DFT results

rock-salt GeC [Fm-3m], +3% biaxial strain in the (001) plane by PET-OMat-S (machine-learned potential) -> lowest optical phonon at the zone centre (negative if imaginary) -197.1 cm⁻¹
ordered In₀.₂₅Ga₀.₇₅Te [P3m1], lattice fixed to that of InGa₃Se₄ by PBE+D3(BJ) -> lowest optical phonon at the zone centre (negative if imaginary) 28.91 cm⁻¹